At the r2SCAN fit to orders, mean field level, Lu2FeN3 [Immm] (transition: Néel) shows a Néel temperature in the mean-field approximation from a fit to the energies of magnetic configurations of 1093 K.
At the r2SCAN fit to orders, mean field level, LiMnAs [R-3m] (transition: Néel) shows a Néel temperature in the mean-field approximation from a fit to the energies of magnetic configurations of 815 K.
According to r2SCAN+U fit to orders, mean field, Li3FeF6 [R3] (transition: Néel) has a Néel temperature in the mean-field approximation from a fit to the energies of magnetic configurations of 3 K.
Experiment gives LaCrO3 (Pnma) a Curie-Weiss temperature of -600 K. According to r2SCAN fit to orders, orthorhombic perovskite LaCrO3 (transition: Néel) has a Néel temperature in the mean-field approximation from a fit to the energies of magnetic configurations of 296 K, a Weiss temperature θ from a fit to spin-configuration energies of -335 K, a magnon bandwidth from energy mapping of 52 meV and a spin-wave velocity v_sw from exchange constants fitted to different magnetic orders of 18.1 km/s.